Calculated properties

- amorphous SiO2 with 4.1 OH per nm², band of the O-H stretch of hydrogen-bonded OH bonded to Si (the 2nd highest in wavenumber of 3 such; one mode per cell) at the reacting site before the step O-H* + SiMe3Cl → O-SiMe3* + HCl, 1.5 nm² cell: rev-vdW-DF2 (remark: one small patch, and a learned potential made the glass) average length of the bonds undergoing the stretching vibration 0.985 Å
- otherwise H-covered Si(001)-2×1, band of the antisymmetric Si-H stretch of SiH3 bonded to Ge (4 modes per cell) at the reacting site after the step Si2H6(g) → SiH3* + SiH3* (at the two atoms of one dimer (bare Ge and bare Ge)), 2.4 nm² cell: r²SCAN+rVV10 (remark: the product may have lower forms) average length of the bonds undergoing the stretching vibration 1.485 Å, longitudinal interatomic force constant (Cartesian IFC) of the bond 16.7 eV/Å²